First-principles data

* tantalum disulfide, two-dimensional (2D) nanosheet, two layers, turned 180°, S over S: optB86b-vdW density of states within about 0.2 eV of the Fermi energy 0.753 states/eV per atom
* cobalt dioxide, two-dimensional (2D) nanosheet, two layers, parallel, O over O: DFT-LDA density of states within about 0.2 eV of the Fermi energy 0.873 states/eV per atom, spin polarization near the Fermi level -51.00 %, maximum atom-resolved spin moment 0.616 Bohr magnetons
* VSSe, two-dimensional (2D) nanosheet, two layers, parallel, Se over S: DFT-LDA density of states within about 0.2 eV of the Fermi energy 0.809 states/eV per atom, spin polarization near the Fermi level 1.07 %, maximum atom-resolved spin moment 0.298 Bohr magnetons
* zirconium ditelluride, two-dimensional (2D) nanosheet, two layers, turned 180°, Te over Te: PBE+D3(BJ) density of states within about 0.2 eV of the Fermi energy 0.306 states/eV per atom, binding energy per unit area between the two layers 0.317 J/m^2
* titanium disulfide, two-dimensional (2D) nanosheet, two layers, turned 180°, S over S: GGA-PBE density of states within about 0.2 eV of the Fermi energy 0.139 states/eV per atom
* cobalt ditelluride, two-dimensional (2D) nanosheet, two layers, turned 180°, Te over Te: DFT-LDA density of states within about 0.2 eV of the Fermi energy 0.545 states/eV per atom, binding energy per unit area between the two layers 0.407 J/m^2
* TaSSe, two-dimensional (2D) nanosheet, two layers, parallel, Se over Ta: r²SCAN density of states within about 0.2 eV of the Fermi energy 0.743 states/eV per atom
* NbSe2, sheet, two layers, turned 180°, Se over Nb: PBE+D3(BJ) density of states within about 0.2 eV of the Fermi energy 0.890 states/eV per atom, binding energy per unit area between the two layers 0.544 J/m^2
* PtNiSe2, sheet, two layers, turned 180°, Se over Ni: DFT-LDA density of states within about 0.2 eV of the Fermi energy 0.616 states/eV per atom
* HfSTe, two-dimensional (2D) nanosheet, two layers, parallel, S over a hollow: PBE+D3(BJ) density of states within about 0.2 eV of the Fermi energy 0.325 states/eV per atom, binding energy per unit area between the two layers 0.385 J/m^2
* VS2, sheet, two layers, turned 180°, S over V: PBE+D3(BJ) density of states within about 0.2 eV of the Fermi energy 0.379 states/eV per atom, spin polarization near the Fermi level -21.06 %, maximum atom-resolved spin moment 0.809 Bohr magnetons, binding energy per unit area between the two layers 0.544 J/m^2
* TiSe2, sheet, two layers, parallel, Se over a deeper Se: DFT-LDA density of states within about 0.2 eV of the Fermi energy 0.295 states/eV per atom, binding energy per unit area between the two layers 0.290 J/m^2